Simulation summary

Within r2SCAN, Ta2Ag [P-1] is found to have a unit cell dimension a of 3.388 Å, a b of 5.478 Å, a lattice parameter c of 6.380 Å, a volumetric mass density of 14.50 g/cm³, a ⟨dNN⟩ of 2.759 Å and a mean separation ⟨d⟩ between silver and its 14 closest neighbors of 3.070 Å. Within HSEsol, the (110) surface of Ba2Zr3O8 [C2/m] (17.2 Å film) is found to have an E_vac − E_VBM of 6.03 eV. Within HSE06, the (010) surface of Ba4TeI4 [C2/m] (7.3 Å film) is found to have a theoretical VBM–CBM gap of 0.00 eV. Within HSE06, Li replacing Sc (Li_Sc) in rocksalt scandium nitride [Fm-3m] (1 in 16) is found to have a ΔE_sub of 7.05 eV. The (101) facet of Co5BSi2 [I4/mcm] (3.8 Å film) was studied in PBEsol, where its electronic density of states near the Fermi level (within about 0.2 eV) equals 1.045 states/eV per atom, its spin polarization near the Fermi level equals -47.80 % and its largest on-site spin moment equals 1.280 Bohr magnetons. Ti3MoCu2 [P4/mmm] was studied in PBEsol, where its V/N equals 14.5 Å³/atom. A neutral missing S atom (V_S) (site 5 of 6) in Sn4S6SeTe [P3m1] (36-atom cell) was studied in r²SCAN+D3(BJ), where its average outward relaxation of the first-neighbor shell around the defect equals 0.091 Å and its largest host-atom relaxation distance equals 0.624 Å. Within HISS, the (001) facet of Rh6Zn5B [Immm] (12.2 Å film) is found to have a theoretical VBM–CBM gap of 0.00 eV. Ca2Pd3RhGe2P2 [C2] was studied in r2SCAN, where its volumetric mass density equals 6.753 g/cm³, its ⟨dNN⟩ equals 2.543 Å, its unit cell dimension a equals 5.884 Å, its b equals 9.992 Å, its lattice parameter c equals 5.935 Å and its angle between the a and c axes of the conventional cell equals 90.09 degrees. A neutral missing O atom (V_O) (next to 2 Fe and 1 Sc) in ScBiFe2O6 [Amm2] (30-atom cell, from the pure elements) was studied in LDA (remark: not the ground state; doubtful: it includes the strain energy of another functional's geometry), where its E_f equals 4.53 eV. Within MS2, ScNi5 [P6/mmm] is found to have an electronic density of states near the Fermi level (within about 0.4 eV) of 0.785 states/eV per atom, a spin polarization near the Fermi level of -40.54 % and a largest on-site spin moment of 0.471 Bohr magnetons. Mg8Au2Cu4AlGa [P2/m] was studied in SOGGA, where its electronic density of states near the Fermi level (within about 0.4 eV) equals 0.295 states/eV per atom.